RPBE//r²SCAN+rVV10 run on α-quartz SiO2(0001), fully dehydroxylated, Si–O–Si bridged, etch step (*O)2SiF2 + HF(g) + NH3(g) → (*O)SiF3 + *OH + NH3(g) (HF breaking the Si-O back bond, with NH3 as the proton's relay; once the site has reacted with 2 HF), supercell cross-section 1.44 nm² (remark: r2SCAN+rVV10 missed its lab check on barriers; a barrierless path may exist; a higher saddle may lie on the way; the saddle covers only a later part of the step; the saddle covers only part of the step) finished: reverse barrier from the adsorbed products = 0.19 eV